formula & space group & system & theory & remark & ionization energy [eV] \\
\hline
rhombohedral Bi2SSeTe & R3m, rhombohedral & two-dimensional (2D) nanosheet, number of layers: 2 & HSE06@PBE & doubtful & 6.0 \\
CdPO3 & - & two-dimensional (2D) nanosheet & PBE+SOC & - & 7.7 \\